First-principles data

[r2SCAN+rVV10] substrate-free Hf0.5Zr0.5O2 film 8 cation layers thick, cut parallel to the (100) plane of the tetragonal P42/nmc crystal, indexed on a 3.6 × 3.6 × 5.2 Å cell, Hf and Zr in alternate planes, with 1 × (O added as a peroxide) on each face per 37 Å² cell (remark: not checked against measurements; it may have no barrier to the lower form; only metastable): surface energy σ (mean of both faces, relative to the crystal and free O2 at 0 K) = 1.89 J m⁻², energy with respect to the bulk monoclinic (P21/c) phase and isolated O2 at 0 K = 640.1 meV per cation, energy relative to the most stable structure found for this film = 82 meV per cation, magnitude of the vacuum-level step across the film = 0.03 eV
[RPBE on rescaled PBEsol geometries] TiN (Fm-3m, cubic), crystal surface cut parallel to the (7 11 9) plane, unreconstructed, vicinal to Ti-ended (111), second lowest-energy edge termination in PBEsol at midway chemical potentials, whose least coordinated atom is Ti with 2 neighbours, stoichiometric (remark: not checked against measurements): surface energy σ (chemical potentials midway between the pure elements' limits) = 3.19 J m⁻²
[LDA on r2SCAN+rVV10 geometries] substrate-free ZrO2 film 12 cation layers thick, cut parallel to the (112) plane of the tetragonal P42/nmc crystal, indexed on a 3.6 × 3.6 × 5.2 Å cell, bare (remark: not checked against measurements; it may have no barrier to the lower form; only metastable): surface energy σ (mean of both faces) = 1.83 J m⁻², energy with respect to the bulk monoclinic (P21/c) phase = 407.0 meV per cation, magnitude of the vacuum-level step across the film = 0.00 eV
[r2SCAN+rVV10] free-standing brookite TiO2(111) slab with 4 cation layers, indexed on a 9.2 × 5.4 × 5.1 Å cell, with 4 H2O taken up on each face per 74 Å² cell (remark: this method missed its lab check): surface energy σ (mean of both faces, relative to the crystal and free H2O at 0 K) = 0.06 J m⁻², average adsorption energy E_ads per H2O molecule, referenced to the clean slab (negative if favourable) = -1.331 eV
[RPBE on rescaled PBEsol geometries] Rh (Fm-3m), (320) surface, unreconstructed, vicinal to (110) (remark: not checked against measurements): surface energy σ = 2.24 J m⁻²
[one-shot HSE06 on r2SCAN+rVV10 orbitals and geometries] (001) slab in vacuum with 6 cation layers cleaved from bulk α-PbO2-type GeO2 (space group Pbcn), indexed on a 4.3 × 5.3 × 4.8 Å cell, 2×1 cell, with 5 H2O taken up on each face per 46 Å² cell (remark: the same calculation in r2SCAN+rVV10 missed its lab check): surface energy σ (mean of both faces, relative to the crystal and free H2O at 0 K) = -0.50 J m⁻², average adsorption energy E_ads per H2O molecule, referenced to the clean slab (negative if favourable) = -0.980 eV
[PBEsol on r2SCAN+rVV10 geometries] free-standing (0001) La2O3 slab (hexagonal, P-3m1) comprising 4 cation layers, indexed on a 3.9 × 3.9 × 6.1 Å cell, 2×2 cell, with 1 × (O replaced by 2 F) on each face per 53 Å² cell (remark: not checked against measurements; it may have no barrier to the lower form; only metastable): surface energy σ (mean of both faces, relative to the crystal and free HF and H2O at 0 K) = 0.14 J m⁻², energy relative to the bulk hexagonal (P-3m1) phase and free HF and H2O at 0 K = 58.3 meV per cation, reaction energy relative to the bare film per O replaced by 2 F, consuming HF and releasing H2O (negative if favorable) = -2.182 eV, magnitude of the vacuum-level step across the film = 0.06 eV
[PBEsol on r2SCAN+rVV10 geometries] unsupported 5-cation-layer slab model of the (111) surface of cubic fluorite CeO2 (Fm-3m), at -2% biaxial strain, bare (remark: not checked against measurements): surface energy σ (mean of both faces, relative to the equally strained crystal) = 0.72 J m⁻², energy relative to the bulk cubic (fluorite, Fm-3m) phase without strain = 234.2 meV per cation, energy of the equally strained crystal that it was cut from relative to the bulk cubic (fluorite, Fm-3m) phase without strain = 13.9 meV per cation, magnitude of the vacuum-level step across the film = 0.00 eV
[r2SCAN on r2SCAN+rVV10 geometries] free-standing α-Ga2O3(10-10) thin film (corundum, R-3c, 10 cation layers), indexed on a 5.0 × 5.0 × 13.4 Å cell, bare (remark: not checked against measurements): surface energy σ (mean of both faces) = 1.77 J m⁻², relative energy referenced to the β (C2/m) bulk phase = 398.7 meV per cation, E(parent) − E(β, C2/m) = 28.6 meV per cation, magnitude of the vacuum-level step across the film = 0.00 eV
[one-shot HSE06 on r2SCAN+rVV10 orbitals and geometries] a free-standing (101) film of 3 cation layers cut from rutile (P42/mnm) SnO2, bare (remark: not checked against measurements): surface energy σ (mean of both faces) = 1.66 J m⁻², relative energy with respect to the bulk rutile phase (P42/mnm) = 936.6 meV per cation
[HSE06 on r2SCAN+rVV10 geometries] freestanding (001)-oriented HfO2 thin film 6 cation layers thick, cut from the ferroelectric orthorhombic Pca2_1 phase, polar axis c, 1×2 cell, with 1 × (O²⁻ added on the positive face and O²⁻ taken off on the negative face) per 52 Å² cell (remark: not checked against measurements; it may have no barrier to the lower form; only metastable): surface energy σ (mean of both faces) = 1.87 J m⁻², energy with respect to the bulk monoclinic (P21/c) phase = 581.8 meV per cation, vacuum-level shift on going from the negatively to the positively polarised face = -0.49 eV
[PBEsol] Co (111) surface (Fm-3m, cubic), unreconstructed (remark: not checked against measurements): surface energy σ = 2.46 J m⁻² [experiment: Co (Fm-3m): mean surface energy 2.282 J/m² (high temperature, near melting point)]
[r2SCAN+rVV10] a free-standing (001) film of 6 cation layers cut from θ (C2/m) Al2O3, indexed on a 11.8 × 2.9 × 5.6 Å cell, bare (remark: not checked against measurements): surface energy σ (mean of both faces) = 2.31 J m⁻², energy relative to the bulk α (corundum, R-3c) phase = 488.0 meV per cation